Computed values

ωB97M-V/SMD//B3LYP-D4 predicts that SiH$_{2}$(SiH$_{3}$)-H + F⁻ (aqueous Si-H cleavage, Si cluster model) (plus 3 explicit H2O, etchant conc. 1 M, proceeding associatively) (remark: this method missed its lab check) has a Gibbs energy of the reactant complex relative to the separated reactants (25 °C) of 28.9 kJ/mol, a Gibbs energy of the first transition state relative to the separated reactants (Si-F forms, 25 °C) of 59.3 kJ/mol, a Gibbs energy of the intermediate relative to the separated reactants (adduct, 25 °C) of 56.6 kJ/mol, a Gibbs energy of the second transition state relative to the separated reactants (Si-H breaks and H transfer, 25 °C) of 114.1 kJ/mol and a Gibbs energy of the product complex relative to the separated reactants (25 °C) of -15.4 kJ/mol.